product adduct in the gas-phase ligand-exchange reaction of W(CH3)3Cl3 with Al(CH3)3 to give W(CH3)4Cl2 and Al(CH3)2Cl, singlet state by PBE0-D3(BJ)//ωB97X-D3(BJ) (remark: not checked against measurements) -> enthalpy minus the summed enthalpies of the isolated reactants, all at 298 K -129.1 kJ mol⁻¹
product complex of the gas-phase ligand exchange Cu(dmap)2 + BCl3 → Cu(dmap)Cl + BCl2OCH(CH2N(CH3)2)(CH3), doublet; dmap: 1-dimethylamino-2-propoxide by r2SCAN-D4//ωB97X-D3(BJ) (remark: not checked against measurements) -> enthalpy minus the summed enthalpies of the isolated reactants, all at 298 K -195.7 kJ mol⁻¹
reaction intermediate (WF6 + GeH2 → W(GeH2F)F5, insertion, gas phase), singlet state, old and new bonds both present by PW6B95-D3(BJ)//ωB97X-D3(BJ) (remark: not checked against measurements) -> enthalpy minus the summed enthalpies of the isolated reactants, all at 298 K -64.0 kJ mol⁻¹
the reactant complex of the gas-phase abstraction Rh(EtCp)(cod) + OH → Rh(cyclo[CH2CH2CHCHCH2CHCHCH])(EtCp) + H2O, doublet; cod: 1,5-cyclooctadiene by r2SCAN-D4//ωB97X-D3(BJ) (remark: not checked against measurements) -> enthalpy minus the summed enthalpies of the isolated reactants, all at 298 K -83.2 kJ mol⁻¹
reactant complex of the gas-phase abstraction Rh(MeCp)(chd) + NH2 → Rh(cyclo[C(CH2)CHCHCHCH])(chd) + NH3, doublet; chd: 1,3-cyclohexadiene by r2SCAN-D4//ωB97X-D3(BJ) (remark: not checked against measurements) -> enthalpy minus the summed enthalpies of the isolated reactants, all at 298 K 1.0 kJ mol⁻¹
AlH(CH3)2···Br pre-reaction complex for gas-phase abstraction leading to AlH(CH2)(CH3) + HBr, in the doublet electronic state by ωB97M-V//ωB97X-D3(BJ) (remark: not checked against measurements) -> enthalpy minus the summed enthalpies of the isolated reactants, all at 298 K -117.3 kJ mol⁻¹
an intermediate of the gas-phase silylation Rh(hfac)(CO)2 + SiHCl3 → Rh(SiCl3)(CO)2 + Hhfac, singlet, whose only reacting bonds are the old Rh-O and the new Rh-Si; Hhfac: hexafluoroacetylacetone (enol), hfac: hexafluoroacetylacetonate by PBE0-D3(BJ)//ωB97X-D3(BJ) (remark: not checked against measurements) -> enthalpy minus the summed enthalpies of the isolated reactants, all at 298 K -4.0 kJ mol⁻¹
the product complex of the gas-phase abstraction Cu(P(CH3)3)Cp + O → Cu(P(CH2)(CH3)2)Cp + OH, triplet by ωB97M-V//ωB97X-D3(BJ) (remark: not checked against measurements) -> enthalpy minus the summed enthalpies of the isolated reactants, all at 298 K -166.4 kJ mol⁻¹
reactant complex (RC) for ReCl5 + HN(CH3)2 → Re(N(CH3)2)Cl4 + HCl (protolysis, gas phase), S = 1 by PBE0-D3(BJ)//ωB97X-D3(BJ) (ωB97X-V for some structures) (remark: not checked against measurements; strong spin-orbit coupling is left out) -> enthalpy minus the summed enthalpies of the isolated reactants, all at 298 K -124.2 kJ mol⁻¹
the reactant complex of the gas-phase protolysis TiF4 + CH3CH2OH → Ti(CH3CH2O)F3 + HF, singlet by ωB97M-V//ωB97X-D3(BJ) (remark: not checked against measurements) -> enthalpy minus the summed enthalpies of the isolated reactants, all at 298 K -61.5 kJ mol⁻¹
reactant complex of the gas-phase protolysis Hf(N(CH3)2)4 + CH3CH(CH3)OH → Hf(CH3CH(CH3)O)(N(CH3)2)3 + HN(CH3)2, singlet state by ωB97M-V//ωB97X-D3(BJ) (remark: not checked against measurements) -> enthalpy minus the summed enthalpies of the isolated reactants, all at 298 K -54.9 kJ mol⁻¹